{"formula": "adsorbate-free Ru(0001)", "case": "surface Ru atom (bonded to H and 9 Ru, and to C of the adsorbate; level with the adsorbate-free surface's top heavy atom) beside intact adsorbed Ru(EtCp)2, surface coverage 0.99 nm⁻²", "xc": "r2SCAN ΔSCF on r2SCAN+rVV10 geometries", "remark": "its lab check passed, but had no case like this; at best metastable, as a reacted form is lower", "Ru 3d5/2 core-level binding energy (CLBE, Fermi-level reference, aligned to one measured peak) [eV]": 279.72, "Ru 3d5/2 chemical shift referenced to the substrate's own Ru 3d5/2 line [eV]": -0.28, "Ru 3d5/2 initial-state shift vs. the substrate line [eV]": -0.24, "screening component of the substrate-referenced ruthenium 3d5/2 binding-energy shift [eV]": -0.04}
{"formula": "RuAl(110) (clean surface)", "case": "surface Ru atom (bonded to 6 Al and 4 Ru, and to C and O of the adsorbate; 0.1 Å above the adsorbate-free surface's top heavy atom) beside intact adsorbed CF3COOH, surface coverage 1.00 nm⁻²", "xc": "r2SCAN ΔSCF on r2SCAN+rVV10 geometries", "remark": "its lab check passed, but had no case like this; its calibration, in a metal, may not carry over", "Ru 3d5/2 core-level binding energy (CLBE, Fermi-level reference, aligned to one measured peak) [eV]": 279.20}